DFT results

Q: What does PET-OMat-S (machine-learned potential) give for trigonal Al$_2$As$_5$In$_4$N (P3m1) ((0001) plane strained biaxially by -1%)?
A: The strain energy is 1.847 meV/atom and the mean in-plane normal stress in the tension-positive convention is -1.188 GPa.

Task: estimate the DFT-PBEsol result for rhombohedral AlInO$_3$ (R3c) ((10$\bar{1}$0) plane strained biaxially by -1%).
Answer: strain energy 2.084 meV/atom and mean in-plane normal stress in the tension-positive convention -3.286 GPa

Task: estimate the MACE-MPA-0 (machine-learned potential) result for Si3Ge5 (R3m) (+1.5% biaxial strain in the (0001) plane).
Answer: strain energy 5.219 meV/atom and mean in-plane normal stress in the tension-positive convention 2.442 GPa

Q: What does SevenNet-0 (machine-learned potential) give for orthorhombic AlGaMg$_6$Pd$_2$ (Pmm2) (uniaxial strain ε = +1% along [010]) (remark: doubtful: it relaxed to a cell whose proportions differ from the given one's by over 8%)?
A: The strain energy is 0.238 meV/atom and the uniaxial stress (tension positive) is 0.356 GPa.